Relaxed structures from a DFT study of the reaction Si-C + CH3OH → Si-OCH3 + H-C of one molecule with one Si-C bond in amorphous SiOCN with 11% H (modelled as Si40O40N18C10H14)

They can include metastable forms, forms that only their symmetry keeps from distorting, and reference structures, such as a clean host or a free molecule. Many lattices were held, and may come from another functional. Learned potentials proposed many of the starting structures, and made any amorphous part.

A cell of the film with the gas or its products, at a minimum along the reaction's path (11 C, 18 H, 18 N, 41 O and 40 Si atoms), relaxed in r2SCAN+rVV10:
128
Lattice="11.2097 -0.1051 0.1623 -0.1026 11.5566 -0.0833 0.1609 -0.0828 11.475" pbc="T T T"
O 3.959 5.769 0.042
H 6.188 1.648 0.237
Si 4.355 4.191 0.208
Si 5.077 6.899 0.243
C 6.081 0.567 0.424
O 10.203 8.89 0.512
Si 3.38 9.103 0.547
Si 0.471 9.667 0.502
O 11.142 0.988 0.567
Si 8.15 7.044 0.66
N 1.766 8.552 0.683
C 6.619 5.998 0.798
Si 7.852 0.164 1.009
Si 4.268 0.413 1.008
H 0.261 3.546 1.091
O 4.425 8.029 1.194
O 8.742 1.513 1.369
O 3.761 10.458 1.386
H 1.601 7.978 1.512
Si 10.331 1.515 1.841
N 4.776 4.086 1.952
N 11.188 2.977 2.113
O 8.776 7.043 2.124
O 0.434 10.251 2.054
O 3.994 1.532 2.222
Si 6.075 5.187 2.348
O 7.709 10.775 2.264
N 7.544 4.472 2.906
Si 8.676 5.785 3.135
Si 4.413 2.861 3.164
O 10.088 5.082 3.21
N 10.42 0.573 3.262
Si 11.111 3.884 3.523
O 5.724 6.313 3.507
Si 10.807 10.541 3.543
O 6.804 8.749 3.639
Si 7.834 10 3.678
O 5.868 2.619 3.903
N 9.477 9.461 3.941
O 8.32 1.9 4.007
O 1.065 4.915 3.99
H 0.703 7.803 3.96
Si 7.368 3.21 4.064
H 4.711 11.415 4.182
Si 6.611 7.342 4.43
Si 9.787 1.472 4.548
H 2.276 2.906 4.534
C 8.357 6.699 4.643
O 10.676 2.824 4.686
C 3.321 3.153 4.769
O 0.498 10.764 4.79
H 3.102 10.948 4.786
C 0.205 7.558 4.909
Si 9.61 8.057 5
O 7.355 10.876 4.997
C 4.16 11.029 5.045
H 3.666 2.264 5.334
Si 0.532 5.762 5.329
H 4.556 10.041 5.307
N 7.814 3.885 5.568
H 0.686 8.202 5.661
Si 8.631 5.388 5.848
O 5.811 7.646 5.804
N 9.734 0.477 5.934
O 4.035 5.814 6.072
O 4.346 0.377 6.244
Si 3.117 4.464 6.23
N 10.293 5.091 6.253
Si 8.155 0.035 6.371
H 5.271 0.634 6.382
O 1.672 5.265 6.373
Si 11.129 11.296 6.359
O 9.092 8.502 6.497
O 7.317 1.409 6.708
O 0.753 1.146 6.895
Si 4.773 7.02 6.882
Si 7.703 2.981 7.017
O 7.869 5.96 7.127
O 11.182 10.174 7.541
O 4.054 8.276 7.619
O 8.191 10.656 7.602
O 3.275 3.682 7.692
H 3.409 11.196 7.703
Si 10.438 4.323 7.786
H 1.518 7.482 7.876
Si 8.56 9.085 7.906
N 9.128 3.218 7.966
O 0.494 3.497 8.041
N 6.499 3.717 7.997
O 5.436 6.193 8.088
Si 6.817 5.396 8.2
Si 0.553 1.898 8.339
O 7.117 8.569 8.505
N 3.064 10.704 8.536
C 1.572 8.153 8.74
Si 3.207 9.031 8.817
Si 0.229 9.411 8.797
O 10.487 5.555 8.88
N 2.006 1.561 9.138
O 4.713 1.945 9.061
Si 3.258 2.747 9.057
Si 6.099 2.72 9.335
C 9.736 8.539 9.259
N 10.357 1.379 9.522
O 7.45 1.767 9.495
Si 8.958 2.452 9.532
C 7.689 6.025 9.636
Si 9.478 6.569 9.634
H 1.424 7.533 9.636
Si 2.432 0.052 9.889
Si 6.972 7.701 9.864
O 5.449 7.548 10.294
C 0.706 10.595 10.268
O 3.661 9.201 10.409
N 5.942 3.74 10.708
Si 10.621 0.178 10.757
C 3.042 3.439 10.809
N 8.75 3.618 10.82
H 2.341 4.284 10.813
H 6.208 0.052 10.884
Si 7.358 4.721 10.93
Si 9.202 9.265 10.914
H 9.603 4.095 11.113
N 8.996 10.961 11.135
O 3.382 0.497 11.194
H 2.545 2.6 11.298
O 9.621 6.353 11.276
N 7.796 8.372 11.288

A cell of the film after the reaction (11 C, 18 H, 18 N, 41 O and 40 Si atoms), relaxed in r2SCAN+rVV10:
128
Lattice="11.2097 -0.1051 0.1623 -0.1026 11.5566 -0.0833 0.1609 -0.0828 11.475" pbc="T T T"
Si 4.437 4.301 0.104
Si 5.209 7.011 0.137
H 6.3 1.747 0.157
C 6.172 0.667 0.332
O 0.054 1.118 0.298
O 10.355 8.949 0.343
Si 0.608 9.73 0.388
Si 3.462 9.164 0.458
Si 8.282 7.119 0.552
C 6.73 6.094 0.706
N 1.876 8.611 0.693
Si 7.96 0.217 0.858
Si 4.379 0.537 0.986
H 0.309 3.64 0.973
O 4.554 8.137 1.089
O 8.843 1.571 1.21
O 3.872 10.547 1.222
H 1.715 8.182 1.604
Si 10.422 1.571 1.704
N 0.053 3.147 1.825
N 4.846 4.176 1.851
O 0.5 10.325 1.935
O 8.928 7.1 2.009
O 7.791 10.83 2.114
O 4.109 1.596 2.242
Si 6.156 5.276 2.246
N 7.625 4.553 2.788
Si 8.766 5.851 3.022
N 10.474 0.639 3.129
Si 4.505 2.974 3.097
O 10.159 5.119 3.148
Si 11.198 3.925 3.415
O 5.782 6.374 3.427
Si 10.845 10.606 3.406
O 6.862 8.804 3.502
Si 7.885 10.065 3.535
O 5.953 2.74 3.827
N 9.525 9.519 3.797
O 8.403 1.996 3.862
O 1.153 4.964 3.878
H 0.82 7.945 3.934
Si 7.458 3.303 3.956
Si 6.686 7.414 4.325
Si 9.852 1.535 4.42
H 2.405 2.989 4.542
C 8.423 6.762 4.524
O 10.784 2.857 4.576
C 3.443 3.3 4.725
O 0.495 10.837 4.667
C 0.251 7.621 4.815
O 7.393 10.948 4.84
Si 9.66 8.13 4.87
Si 0.588 5.822 5.2
H 3.865 2.46 5.31
N 7.893 3.959 5.466
Si 8.707 5.458 5.737
O 5.924 7.742 5.721
H 0.659 8.191 5.664
H 2.032 9.654 5.657
N 9.756 0.548 5.807
O 4.055 6.032 6.027
N 10.364 5.138 6.131
Si 8.169 0.105 6.231
Si 3.194 4.639 6.155
O 1.723 5.369 6.263
O 9.126 8.579 6.349
H 3.655 9.974 6.267
Si 11.111 11.33 6.256
C 2.591 10.126 6.456
H 2.394 11.197 6.503
O 7.354 1.481 6.579
O 0.795 1.148 6.811
Si 4.933 7.13 6.844
Si 7.781 3.028 6.9
O 7.967 6.035 7.029
O 11.127 10.194 7.424
O 8.222 10.726 7.46
O 3.359 3.854 7.608
Si 10.506 4.336 7.649
O 4.395 8.398 7.717
O 2.217 9.487 7.713
N 9.22 3.214 7.832
Si 8.667 9.173 7.781
O 0.591 3.535 7.887
N 6.617 3.785 7.909
O 5.533 6.207 8.002
Si 6.937 5.455 8.113
H 4.272 0.163 8.196
Si 0.649 1.944 8.233
H 1.051 7.005 8.205
O 7.226 8.637 8.391
Si 0.477 9.371 8.645
Si 3.64 9.438 8.695
O 10.484 5.523 8.77
N 3.865 11.102 8.855
N 2.145 1.647 9.005
O 4.779 2.116 8.968
Si 3.329 2.917 8.962
C 1.235 7.668 9.055
C 9.848 8.6 9.106
Si 6.202 2.813 9.252
H 2.301 7.581 9.272
N 10.472 1.448 9.432
O 7.529 1.825 9.408
Si 9.047 2.498 9.424
C 7.774 6.103 9.547
Si 9.565 6.631 9.508
Si 7.098 7.791 9.761
Si 2.657 0.243 9.909
H 0.743 7.238 9.935
C 0.923 10.658 10.12
O 5.571 7.703 10.206
O 3.561 9.153 10.289
Si 10.768 0.216 10.627
N 6.035 3.825 10.627
C 3.087 3.621 10.693
N 8.841 3.688 10.694
H 2.452 4.515 10.68
H 6.23 0.168 10.789
Si 7.457 4.8 10.838
Si 9.344 9.317 10.754
H 9.698 4.186 10.941
N 9.13 11.011 10.994
H 2.538 2.822 11.192
O 9.731 6.407 11.155
N 7.936 8.446 11.181
O 3.41 0.777 11.286
O 4.249 5.805 11.404

A cell of the film with the gas or its products, at a minimum along the reaction's path (11 C, 18 H, 18 N, 41 O and 40 Si atoms), relaxed in r2SCAN+rVV10:
128
Lattice="11.8071 -0.0246 -0.1788 -0.0242 11.4162 0.0065 -0.1796 0.0069 11.4107" pbc="T T T"
O 10.505 7.358 -0.068
Si 9.948 10.103 -0.064
C 2.157 3.464 0.049
Si 5.131 6.191 -0.023
O 5.82 7.702 -0.022
C 0.637 0.773 0.073
Si 7.634 4.732 0.335
Si 8.934 7.525 0.326
C 3.242 6.559 0.352
Si 10.686 3.901 0.495
H 3.758 10.581 0.589
N 1.449 9.336 0.673
C 4.204 9.595 0.686
O 3.907 1.254 0.756
N 6.04 5.067 1.042
Si 1.189 2.316 1.113
Si 2.874 8.402 1.131
Si 2.566 5.082 1.299
C 9.094 4.293 1.397
H 5.04 9.635 1.395
Si 0.592 10.654 1.406
O 11.67 3.057 1.53
N 10.753 9.993 1.451
H 8.941 3.349 1.938
N 9.083 7.669 2.023
H 9.192 5.09 2.147
H 0.249 5.497 2.22
Si 3.764 1.609 2.325
O 3.805 4.697 2.315
O 2.22 2.193 2.406
Si 5.346 4.171 2.363
O 5.059 2.554 2.549
Si 10.358 8.72 2.544
C 1.268 5.545 2.6
H 8.236 7.821 2.566
O 2.635 8.083 2.706
O 11.735 7.927 2.817
O 1.158 11.091 2.877
Si 1.354 7.263 3.286
O 3.69 0.406 3.405
H 1.353 4.787 3.386
H 8.352 1.685 3.634
N 6.399 4.32 3.688
H 6.802 5.246 3.825
H 9.256 3.144 4.032
O 9.768 9.245 3.968
Si 2.233 0.046 4.111
C 8.574 2.391 4.45
H 3.775 3.694 4.546
H 1.662 2.338 4.627
H 4.372 5.379 4.655
Si 7.021 3.291 4.949
O 1.575 7.501 4.903
O 2.424 10.07 4.937
O 10.336 0.204 4.965
C 1.61 1.423 5.234
C 3.828 4.589 5.162
Si 10.348 10.027 5.25
H 0.536 1.227 5.33
H 2.435 5.992 5.255
O 2.482 5.029 5.418
Si 9.494 1.405 5.704
O 5.977 2.269 5.689
H 8.749 7.558 5.746
Si 1.517 8.953 5.669
O 0.013 9.517 5.732
O 7.431 4.404 6.029
H 0.393 5.883 6.043
H 4.336 4.368 6.098
N 7.981 7.078 6.208
O 9.394 9.701 6.519
O 10.59 2.224 6.59
O 8.416 0.678 6.69
O 9.849 5.015 6.676
Si 8.303 5.485 6.801
O 3.815 1.542 6.989
Si 2.235 1.898 6.953
N 0.58 5.695 7.019
N 6.723 9.754 6.974
Si 5.366 1.938 7.167
O 5.491 7.342 7.175
Si 6.951 8.047 7.19
O 2.016 8.674 7.154
Si 8.23 10.586 7.244
O 2.28 3.474 7.347
O 3.462 5.953 7.41
Si 2.094 5.079 7.515
Si 11.068 5.121 7.749
O 3.967 10.293 7.802
O 5.979 0.637 7.918
Si 11.396 2.09 8.001
N 1.08 1.243 8.127
O 5.706 3.203 8.125
Si 5.548 10.497 8.086
O 7.846 5.344 8.344
Si 4.522 6.725 8.338
Si 2.788 9.335 8.404
N 11.619 3.677 8.619
N 7.498 7.893 8.837
O 10.527 6.207 8.856
O 8.39 10.486 8.857
O 10.534 1.127 8.99
N 1.923 5.321 9.287
C 3.604 8.003 9.35
N 1.668 10.187 9.429
Si 7.23 6.345 9.464
Si 5.745 3.886 9.591
C 5.443 5.709 9.607
Si 1.52 0.475 9.658
Si 7.534 9.367 9.701
N 5.875 9.896 9.689
O 2.97 1.213 9.823
Si 0.89 4.241 10.127
Si 2.32 6.807 10.075
N 0.768 7.566 10.135
O 10.947 9.781 10.223
Si 11.212 6.543 10.289
O 4.64 3.126 10.493
O 7.13 3.714 10.491
Si 0.666 9.223 10.475
Si 10.524 1.225 10.61
Si 4.783 8.891 10.586
Si 3.362 2.305 10.949
O 10.048 2.741 10.881
N 11.534 5.025 11.023
N 7.936 6.231 11.02
O 9.369 0.246 11.169
N 8.382 9.119 11.152

A cell of the film with the gas or its products, at a minimum along the reaction's path (11 C, 18 H, 18 N, 41 O and 40 Si atoms), relaxed in r2SCAN+rVV10:
128
Lattice="11.8071 -0.0246 -0.1788 -0.0242 11.4162 0.0065 -0.1796 0.0069 11.4107" pbc="T T T"
O 10.515 7.365 -0.123
Si 9.975 10.097 -0.061
C 2.148 3.446 0.043
Si 5.159 6.184 -0.007
O 5.846 7.695 -0.025
C 0.663 0.765 0.083
Si 7.664 4.735 0.334
Si 8.955 7.524 0.31
C 3.271 6.566 0.39
Si 10.71 3.899 0.505
H 3.791 10.576 0.603
N 1.484 9.336 0.679
C 4.231 9.586 0.698
O 3.936 1.266 0.761
Si 1.212 2.302 1.129
N 6.084 5.068 1.05
Si 2.899 8.404 1.174
Si 2.575 5.061 1.284
C 9.117 4.286 1.397
H 5.079 9.626 1.393
Si 0.619 10.645 1.413
O 11.694 3.055 1.54
N 10.783 9.975 1.453
H 8.956 3.34 1.931
N 9.127 7.649 2.005
O 3.832 4.531 2.161
H 9.21 5.078 2.153
Si 3.816 1.612 2.336
H 0.302 5.423 2.336
O 2.257 2.18 2.412
Si 5.388 4.141 2.358
Si 10.421 8.676 2.534
O 5.154 2.504 2.563
H 8.287 7.782 2.563
C 1.34 5.505 2.656
O 2.647 8.106 2.746
O -0.019 7.884 2.938
O 1.182 11.086 2.886
Si 1.414 7.227 3.345
O 3.722 0.402 3.41
H 1.481 4.737 3.423
H 8.352 1.715 3.628
N 6.366 4.342 3.727
H 9.248 3.174 4.044
H 6.591 5.308 3.959
O 9.851 9.194 3.971
Si 2.264 0.048 4.111
H 3.578 3.977 4.17
O 3.986 5.969 4.437
C 8.567 2.414 4.45
H 1.669 2.335 4.615
O 10.302 0.213 4.922
Si 7.012 3.308 4.957
C 3.554 4.72 4.961
O 1.5 7.534 4.954
O 2.458 10.08 4.952
C 1.63 1.426 5.231
H 4.101 6.556 5.201
Si 10.361 10.042 5.237
H 0.558 1.218 5.334
H 2.512 4.786 5.292
Si 9.488 1.414 5.692
O 5.983 2.272 5.702
H 8.723 7.564 5.702
Si 1.519 8.991 5.683
H 4.186 4.382 5.782
O 0.043 9.623 5.783
O 7.439 4.402 6.053
H 0.687 6.313 6.229
N 7.98 7.084 6.201
O 9.387 9.707 6.489
O 10.603 2.211 6.582
O 9.876 5.048 6.633
O 8.419 0.684 6.689
Si 8.324 5.495 6.791
Si 2.263 1.908 6.943
O 3.833 1.535 7.003
N 0.684 5.601 6.952
N 6.721 9.755 6.97
Si 5.383 1.939 7.176
O 5.482 7.333 7.15
Si 6.947 8.048 7.181
O 2.019 8.679 7.167
Si 8.232 10.588 7.231
O 2.337 3.507 7.279
O 3.454 5.932 7.356
Si 2.123 5.059 7.675
Si 11.122 5.129 7.67
O 3.98 10.29 7.808
O 5.994 0.638 7.929
Si 11.422 2.096 7.987
N 1.118 1.269 8.13
O 5.717 3.201 8.138
Si 5.559 10.5 8.093
O 7.892 5.355 8.344
Si 4.521 6.708 8.32
Si 2.801 9.335 8.411
N -0.131 3.726 8.748
O 10.616 6.222 8.79
N 7.489 7.894 8.829
O 8.404 10.481 8.843
O 10.573 1.141 8.991
C 3.624 7.992 9.347
N 1.988 5.308 9.374
N 1.69 10.194 9.434
Si 7.242 6.343 9.456
Si 5.761 3.884 9.6
C 5.452 5.705 9.598
Si 1.549 0.481 9.662
Si 7.549 9.369 9.697
N 5.889 9.9 9.695
O 3.002 1.212 9.829
Si 0.887 4.229 10.147
Si 2.359 6.825 10.125
N 0.804 7.568 10.138
O 10.975 9.782 10.224
Si 11.237 6.546 10.257
O 4.647 3.146 10.507
O 7.15 3.714 10.491
Si 0.695 9.227 10.485
Si 10.56 1.221 10.614
Si 4.805 8.884 10.59
O 10.095 2.743 10.875
Si 3.377 2.309 10.957
N 11.537 5.031 11.014
N 7.956 6.23 11.007
N 8.401 9.121 11.145
O 9.401 0.243 11.167

A cell of the film with the gas or its products, at a minimum along the reaction's path (11 C, 18 H, 18 N, 41 O and 40 Si atoms), relaxed in r2SCAN+rVV10:
128
Lattice="11.8071 -0.0246 -0.1788 -0.0242 11.4162 0.0065 -0.1796 0.0069 11.4107" pbc="T T T"
Si 9.997 10.213 -0.069
C 0.715 0.853 0.017
Si 5.184 6.302 0.009
O 5.865 7.814 -0.009
C 2.224 3.551 0.076
Si 8.998 7.625 0.309
Si 7.662 4.838 0.392
C 3.303 6.687 0.412
Si 10.72 3.978 0.471
N 1.504 9.336 0.537
H 3.781 10.686 0.61
C 4.238 9.704 0.709
O 4.005 1.358 0.8
Si 1.244 2.382 1.098
N 6.064 5.18 1.107
Si 2.919 8.495 1.155
Si 0.701 10.667 1.25
Si 2.612 5.199 1.346
C 9.141 4.356 1.408
H 5.078 9.761 1.412
N 10.846 10.089 1.43
O 11.713 3.124 1.493
H 8.991 3.4 1.93
N 9.202 7.739 1.998
H 0.27 5.68 2.139
H 9.28 5.129 2.177
Si 3.829 1.714 2.37
O 2.256 2.223 2.393
O 3.807 4.856 2.43
Si 5.347 4.335 2.467
Si 10.445 8.813 2.535
O 1.602 10.91 2.541
O 5.086 2.711 2.603
C 1.262 5.641 2.588
H 8.362 7.831 2.565
O 2.661 8.165 2.725
O 0.017 8.066 2.97
H 1.232 4.849 3.341
Si 1.403 7.328 3.329
O 3.798 0.541 3.49
H 8.357 1.832 3.651
N 6.322 4.517 3.845
Si 2.302 11.343 3.942
O 9.834 9.279 3.975
H 0.141 0.448 4.131
H 9.281 3.275 4.076
H 2.465 3.498 4.074
H 6.629 5.466 4.059
H 0.948 1.959 4.351
C 8.578 2.53 4.472
C 0.982 0.918 4.637
O 10.152 0.244 4.928
O 1.537 7.543 4.947
O 2.55 10.031 4.878
Si 7.046 3.443 5.007
C 2.748 3.704 5.101
H 3.799 3.426 5.237
H 2.646 4.78 5.279
Si 10.363 10.098 5.259
H 0.815 0.824 5.704
Si 9.484 1.506 5.718
O 6.031 2.383 5.731
H 8.804 7.64 5.71
Si 1.556 9.02 5.656
O 0.073 9.674 5.713
O 1.877 2.955 5.947
O 7.532 4.494 6.114
H 0.945 6.186 6.194
N 8.083 7.167 6.246
O 10.655 2.276 6.561
O 9.988 5.117 6.612
O 9.461 9.782 6.568
O 8.451 0.796 6.766
Si 8.441 5.581 6.836
O 3.892 1.639 7.013
N 0.877 5.526 6.966
N 6.801 9.839 6.992
O 2.045 8.756 7.15
Si 5.457 2.028 7.208
O 5.576 7.45 7.199
Si 7.045 8.137 7.216
Si 2.475 2.334 7.321
Si 8.296 10.687 7.279
O 3.532 6.078 7.357
Si 11.25 5.173 7.64
O 4.034 10.367 7.771
O 6.04 0.709 7.938
Si 2.292 5.183 7.859
Si 11.495 2.191 7.952
N 1.228 1.435 8.127
O 2.876 3.681 8.115
Si 5.609 10.571 8.085
O 5.83 3.266 8.181
Si 4.589 6.834 8.338
O 8 5.45 8.39
Si 2.838 9.437 8.375
O 10.695 6.282 8.718
N -0.038 3.796 8.761
O 10.655 1.207 8.943
N 7.571 7.983 8.87
O 8.444 10.582 8.892
C 3.654 8.119 9.36
N 1.691 10.311 9.351
N 1.976 5.512 9.483
Si 7.3 6.428 9.486
Si 5.804 3.978 9.626
C 5.499 5.806 9.619
Si 1.601 0.586 9.65
Si 7.581 9.463 9.727
N 5.922 9.989 9.698
O 3.069 1.28 9.862
N 0.797 7.681 10.031
Si 0.949 4.341 10.181
Si 11.269 6.629 10.196
Si 2.372 7.001 10.164
O 10.982 9.906 10.194
Si 0.69 9.317 10.37
O 4.717 3.219 10.543
O 7.18 3.828 10.541
Si 10.604 1.313 10.564
Si 4.826 9.004 10.605
O 10.127 2.834 10.819
Si 3.443 2.394 10.986
N 11.547 5.123 10.998
N 7.961 6.33 11.063
O 9.442 0.362 11.155
O 10.35 7.469 11.202
N 8.423 9.234 11.185

A cell of the film after the reaction (11 C, 18 H, 18 N, 41 O and 40 Si atoms), relaxed in r2SCAN+rVV10:
128
Lattice="11.8071 -0.0246 -0.1788 -0.0242 11.4162 0.0065 -0.1796 0.0069 11.4107" pbc="T T T"
Si 9.998 10.214 -0.067
C 0.715 0.854 0.016
Si 5.184 6.303 0.01
O 5.865 7.815 -0.008
C 2.224 3.553 0.077
Si 9.001 7.625 0.31
Si 7.662 4.839 0.393
C 3.304 6.688 0.411
Si 10.72 3.98 0.469
N 1.502 9.335 0.538
H 3.78 10.688 0.606
C 4.237 9.706 0.707
O 4.002 1.359 0.805
Si 1.244 2.385 1.098
N 6.064 5.182 1.109
Si 2.919 8.497 1.155
Si 0.701 10.669 1.249
Si 2.612 5.201 1.347
C 9.142 4.356 1.409
H 5.077 9.766 1.411
N 10.847 10.093 1.432
O 11.713 3.126 1.492
H 8.993 3.401 1.931
N 9.208 7.737 1.997
H 0.27 5.687 2.137
H 9.283 5.129 2.177
Si 3.827 1.719 2.374
O 2.253 2.229 2.394
O 3.807 4.859 2.432
Si 5.347 4.337 2.469
Si 10.447 8.815 2.536
O 1.608 10.916 2.534
O 5.086 2.714 2.603
C 1.262 5.646 2.588
H 8.369 7.825 2.566
O 2.664 8.168 2.725
O 0.021 8.075 2.976
H 1.23 4.856 3.342
Si 1.407 7.333 3.33
O 3.794 0.551 3.499
H 8.356 1.832 3.653
N 6.322 4.519 3.847
Si 2.295 11.352 3.942
O 9.831 9.278 3.975
H 0.13 0.448 4.116
H 9.282 3.274 4.079
H 2.436 3.517 4.07
H 6.63 5.467 4.063
H 0.927 1.963 4.345
C 8.577 2.53 4.475
C 0.964 0.922 4.627
O 10.145 0.241 4.931
O 1.542 7.547 4.949
O 2.539 10.04 4.878
Si 7.045 3.443 5.01
C 2.753 3.687 5.094
H 3.797 3.368 5.192
H 2.696 4.762 5.3
Si 10.359 10.096 5.261
H 0.794 0.823 5.693
Si 9.482 1.505 5.72
O 6.031 2.383 5.732
H 8.806 7.64 5.715
Si 1.553 9.023 5.657
O 0.068 9.67 5.718
O 1.883 2.942 5.943
O 7.531 4.494 6.117
H 0.948 6.182 6.189
N 8.083 7.166 6.247
O 10.655 2.274 6.561
O 9.989 5.115 6.611
O 9.457 9.779 6.57
O 8.45 0.796 6.77
Si 8.441 5.58 6.838
O 3.895 1.636 7.014
N 0.879 5.521 6.961
N 6.8 9.839 6.995
O 2.046 8.759 7.15
Si 5.459 2.027 7.21
O 5.577 7.448 7.199
Si 7.045 8.137 7.217
Si 2.477 2.33 7.321
Si 8.294 10.687 7.282
O 3.534 6.076 7.357
Si 11.253 5.171 7.637
O 4.035 10.369 7.774
O 6.042 0.71 7.942
Si 2.293 5.181 7.857
Si 11.496 2.19 7.952
N 1.229 1.432 8.127
O 2.876 3.679 8.112
Si 5.609 10.572 8.088
O 5.829 3.266 8.183
Si 4.59 6.833 8.338
O 8.002 5.45 8.393
Si 2.839 9.437 8.376
O 10.7 6.282 8.714
N -0.036 3.795 8.759
O 10.655 1.206 8.942
N 7.571 7.983 8.871
O 8.444 10.581 8.894
C 3.655 8.118 9.359
N 1.692 10.311 9.354
N 1.976 5.512 9.481
Si 7.301 6.428 9.488
Si 5.805 3.978 9.628
C 5.499 5.805 9.62
Si 1.602 0.586 9.652
Si 7.582 9.463 9.729
N 5.923 9.989 9.7
O 3.069 1.282 9.864
N 0.799 7.681 10.03
Si 0.95 4.341 10.179
Si 11.271 6.629 10.193
Si 2.373 7.001 10.163
O 10.983 9.907 10.195
Si 0.69 9.317 10.37
O 4.72 3.217 10.546
O 7.181 3.829 10.543
Si 10.604 1.314 10.563
Si 4.826 9.004 10.605
O 10.128 2.835 10.817
Si 3.443 2.394 10.988
N 11.548 5.124 10.996
N 7.962 6.33 11.064
O 9.442 0.363 11.154
O 10.351 7.469 11.199
N 8.425 9.234 11.187

A cell of the film with the gas or its products, at a minimum along the reaction's path (11 C, 18 H, 18 N, 41 O and 40 Si atoms), relaxed in r2SCAN+rVV10:
128
Lattice="11.2097 -0.1051 0.1623 -0.1026 11.5566 -0.0833 0.1609 -0.0828 11.475" pbc="T T T"
O 3.838 5.858 0.053
H 6.065 1.735 0.243
Si 4.233 4.279 0.221
Si 4.956 6.988 0.255
C 5.958 0.653 0.429
O 10.078 8.982 0.524
Si 0.347 9.757 0.512
O 11.015 1.083 0.576
Si 3.253 9.19 0.554
Si 8.033 7.133 0.672
N 1.639 8.638 0.687
C 6.499 6.09 0.811
Si 7.728 0.252 1.017
Si 4.148 0.5 1.012
H 0.119 3.649 1.108
O 4.299 8.119 1.204
O 8.614 1.602 1.38
O 3.632 10.548 1.388
H 1.473 8.058 1.512
Si 10.203 1.605 1.852
N 4.655 4.176 1.965
N 11.053 3.071 2.128
O 8.668 7.123 2.133
O 0.319 10.341 2.063
O 3.873 1.622 2.223
O 7.589 10.862 2.27
Si 5.957 5.276 2.361
N 7.429 4.563 2.915
Si 4.303 2.942 3.17
Si 8.558 5.873 3.151
N 10.3 0.661 3.27
O 9.969 5.17 3.258
Si 10.993 3.965 3.547
O 5.603 6.4 3.522
O 6.687 8.835 3.639
Si 10.689 10.629 3.552
Si 7.716 10.089 3.685
O 5.758 2.707 3.901
N 9.359 9.548 3.947
H 4.735 11.004 3.897
O 8.211 1.995 4.016
O 0.958 4.989 4.006
H 0.584 7.889 3.96
Si 7.254 3.301 4.076
H 3.016 11.389 4.183
H 3.574 9.705 4.281
Si 6.49 7.435 4.438
C 3.847 10.75 4.486
Si 9.671 1.555 4.564
H 2.182 2.926 4.593
O 10.57 2.9 4.709
C 8.234 6.793 4.656
C 3.222 3.216 4.801
O 0.379 10.85 4.798
C 0.089 7.645 4.911
Si 9.492 8.147 5.009
O 7.229 10.957 5.002
Si 0.418 5.849 5.337
H 3.622 2.353 5.368
N 7.697 3.982 5.578
H 0.574 8.29 5.66
O 5.673 7.758 5.805
N 9.61 0.55 5.941
Si 8.515 5.481 5.859
O 4.067 10.979 5.88
O 3.927 5.893 6.079
Si 3 4.55 6.249
H 4.733 10.345 6.185
N 10.178 5.183 6.264
Si 8.017 0.13 6.378
O 1.56 5.358 6.383
Si 11.005 11.378 6.366
O 8.979 8.594 6.507
O 7.222 1.513 6.719
O 0.631 1.23 6.903
Si 4.653 7.106 6.889
Si 7.586 3.074 7.026
O 7.754 6.056 7.139
O 3.93 8.359 7.63
O 11.07 10.26 7.553
O 8.054 10.742 7.605
H 3.102 11.206 7.635
O 3.152 3.775 7.713
Si 10.32 4.417 7.799
H 1.386 7.565 7.887
Si 8.437 9.177 7.913
N 9.009 3.319 7.981
O 0.375 3.586 8.048
N 6.379 3.811 8.007
O 5.323 6.289 8.095
Si 6.702 5.486 8.211
Si 0.428 1.987 8.346
O 6.995 8.655 8.514
N 2.953 10.788 8.554
C 1.445 8.234 8.751
Si 3.079 9.112 8.828
Si 0.106 9.498 8.81
O 10.371 5.649 8.892
N 1.885 1.647 9.143
O 4.588 2.039 9.078
Si 3.134 2.837 9.078
Si 5.977 2.811 9.341
C 9.611 8.631 9.27
N 10.235 1.47 9.53
O 7.329 1.861 9.508
Si 8.836 2.547 9.542
C 7.569 6.115 9.649
Si 9.358 6.66 9.644
H 1.297 7.614 9.648
Si 2.31 0.14 9.899
Si 6.851 7.79 9.876
O 5.327 7.639 10.306
C 0.581 10.686 10.281
O 3.534 9.296 10.417
N 5.82 3.83 10.718
Si 10.497 0.27 10.767
C 2.915 3.528 10.828
N 8.629 3.709 10.835
H 2.216 4.374 10.834
H 6.088 0.14 10.888
Si 7.236 4.81 10.942
Si 9.078 9.356 10.924
H 9.481 4.19 11.123
N 8.872 11.052 11.142
O 3.261 0.586 11.199
H 2.419 2.689 11.318
O 9.503 6.445 11.285
N 7.675 8.46 11.3
